DFT results

With Stillinger-Weber (force field), we obtain for Hg2Zn5STe6 in R3m, rhombohedral an elastic constant C44 of 18.16 GPa. Calculations on Hf2ZrSnO8 in Pmm2, orthorhombic with PBEsol yield a density of 8.682 g/cm³, a nearest-neighbor distance averaged over all atoms of 2.050 Å, a length of lattice vector a of 3.563 Å, a b of 3.568 Å, a lattice constant c of 10.46 Å and a mean distance d_avg of the 4 nearest atoms from the Sn site of 2.057 Å. With PBEsol, we obtain for Li2TaNbO6 in Fm-3m (at 7.5 GPa) (remark: doubtful) a m_h* (harmonic average over directions) of 1.585 m_e. With PBEsol, we obtain for TiVGeSi3 in C2, monoclinic a DOS within ~0.2 eV of E_F of 0.351 states/eV per atom. Calculations on a 2D sheet of CaSnO2 (in-plane ε_xx = ε_yy = +0.8%) with PBE yield an electron affinity of 2.00 eV. With PBE+D3(BJ), we obtain for ordered W0.5Mo0.5SSe in P-6m2, hexagonal (ε_[1-100] = -1%, uniaxial) a m_h* (harmonic average over directions) of 0.770 m_e, an elastic strain energy of 1.323 meV/atom and a uniaxial stress (tension positive) of -2.137 GPa. With rev-vdW-DF2, we obtain for Pb3HgVP4 in P-43m, cubic (at 8 GPa) (remark: doubtful) a DOS within ~0.2 eV of E_F of 0.475 states/eV per atom. Calculations on CuNiO2 in Pmmm, orthorhombic with PET-OMat-S (machine-learned potential) yield a cell volume per atom of 9.5 Å³/atom. Calculations on Cu3Al in P4/mmm, tetragonal (ε_[001] = -1.5%, uniaxial) with PBE yield a lowest zone-center optical phonon frequency (negative if imaginary) of 150.6 1/cm. With PBEsol, we obtain for ordered Cd0.8Hg0.2S in P6_3mc, hexagonal a formation enthalpy of -0.53 eV atom⁻¹. Calculations on Sr2RuNbO6 in P4/mmm, tetragonal with PBE yield a magnetic moment per atom of 0.12 μB/atom. With LDA, we obtain for cubic perovskite rubidium calcium trichloride a theoretical minimum vertical band gap of 5.080 eV. Calculations on Sc2LuAlO6 in P-6m2, hexagonal (at 6 GPa) with r²SCAN yield a length of lattice vector a of 3.391 Å, a lattice constant c of 11.62 Å, a density of 5.565 g/cm³, a nearest-neighbor distance averaged over all atoms of 1.987 Å, a smallest first-neighbour distance of aluminum of 1.783 Å and a longest Al bond length in the first coordination shell of 1.958 Å. With HSEsol, we obtain for ordered CdS0.5Se0.5 in Pmc2_1, orthorhombic (Pmc21-ordered, unlike-pair fraction 25%) a theoretical electronic band gap of 1.48 eV. With LDA, we obtain for CuInBi in I4mm, tetragonal (in the unit cell of CuInSn) (remark: doubtful) a DOS within ~0.2 eV of E_F of 0.399 states/eV per atom and an avg. Fermi velocity v_F of 9.176 10⁵ m/s. With r2SCAN+D3(BJ), we obtain for CdCl2 in R-3m (+1.5% biaxial strain in the (0001) plane, other dimensions held) an elastic strain energy of 1.866 meV/atom and an average in-plane stress (σ_xx + σ_yy)/2 (tensile > 0) of 1.177 GPa.